Computed values

compound	space group	case	functional	work function [eV]
ScAg2Zn	Cmcm	(001) surface, 9.2 Å film	PBEsol	4.25
F$_6$PdTa	#12	nanosheet, number of layers: 1	r²SCAN	6.13
Pd$_2$Pt$_7$ (0001) surface	#162	film 6.8 angstroms in thickness	HISS	6.18
CaLa$_4$Zn$_5$ (101) surface	#123	film 10.8 angstroms in thickness	r2SCAN+rVV10	3.16
Pu	Fddd	(010) surface, 6.9 Å film	r2SCAN+SOC	3.17
Ni$_2$PdTi$_2$ (100) surface	#127	film 13.5 angstroms in thickness	r2SCAN+rVV10	4.08
Al$_2$Au$_3$ (100) surface	#62	film 17.9 angstroms in thickness	HSEsol	4.41
Ag2WSe4	-	Ta substituting for W in a sheet, 1 in 4	HSE06	5.82